LDA predicts that a tetragonal Al2PAs(100) slab (P-4m2, no. 115) (13.9 Å slab) has a CBM depth below vacuum of 4.66 eV. PBEsol predicts that the (110) surface of L10 CoNi (P4/mmm) (6.9 Å film) has a nearest-neighbor distance averaged over all atoms of 2.367 angstrom, a z_max − z_min of the slab's atomic positions of 5.046 angstrom and a minimum distance between any two atoms of 2.353 angstrom.